Calculated properties

* monoclinic HfO$_{2}$ (space group P2$_{1}$/c), $\mathrm{N_{O}}$ center, threefold O site, charge +4, 1 unpaired electron, N relaxed off the site, like an interstitial beside a vacancy: GGA-PBEsol d(N–Hf) for the 2nd closest Hf neighboring N or its starting site 2.52 angstrom, spring constant for stretching between nitrogen and the 2nd closest hafnium atom adjacent to it or to its initial position 0.6 eV/Å², nitrogen–oxygen separation (3rd closest O atom neighbouring N or its initial position) 2.54 angstrom, radial force constant for the 3rd shortest N–O contact (counting O atoms neighbouring N or its unrelaxed site) 1.6 eV/Å², nitrogen–hafnium separation (3rd closest Hf atom neighbouring N or its initial position) 2.76 angstrom, radial force constant for the 3rd shortest N–Hf contact (counting Hf atoms neighbouring N or its unrelaxed site) 3.0 eV/Å²